MgRuSn4 (space group I4/mcm, No. 140) was studied in r2SCAN meta-GGA, where its (1/ρ)(dρ/dT) at 300 K equals 0.36 % per K, its 77 K resistivity equals 5.6 μΩ cm, its ρ_wire (8 nm, 300 K, best of three axes) equals 23 μΩ cm, its 300 K current-weighted mean free path of conduction electrons equals 19 nm, its Drude momentum relaxation time at 300 K equals 24 fs and its Wiedemann–Franz estimate of κ_e at T = 300 K equals 22 W/m-K.

Within PBEsol with spin–orbit coupling, Pt2Te3 (space group R-3m) is found to have a (1/ρ)(dρ/dT) at 300 K of 0.35 % per K, a 77 K resistivity of 4.3 μΩ cm, a ρ_wire (8 nm, 300 K, best of three axes) of 39 μΩ cm, a 300 K current-weighted mean free path of conduction electrons of 12 nm, a Drude momentum relaxation time at 300 K of 18 fs and a Wiedemann–Franz estimate of κ_e at T = 300 K of 33 W/m-K.

Within PBEsol with spin–orbit coupling, half-Heusler MgPdSb is found to have a (1/ρ)(dρ/dT) at 300 K of 0.35 % per K, a 77 K resistivity of 1.9 μΩ cm, a ρ_wire (8 nm, 300 K, best of three axes) of 23 μΩ cm, a 300 K current-weighted mean free path of conduction electrons of 11 nm, a Drude momentum relaxation time at 300 K of 13 fs and a Wiedemann–Franz estimate of κ_e at T = 300 K of 68 W/m-K.

Within r2SCAN meta-GGA, SrYPt2As2 (space group P6_3/mmc, No. 194) is found to have a (1/ρ)(dρ/dT) at 300 K of 0.35 % per K, a 77 K resistivity of 6.4 μΩ cm, a ρ_wire (8 nm, 300 K, best of three axes) of 34 μΩ cm, a 300 K current-weighted mean free path of conduction electrons of 6.7 nm, a Drude momentum relaxation time at 300 K of 10 fs and a Wiedemann–Franz estimate of κ_e at T = 300 K of 23 W/m-K.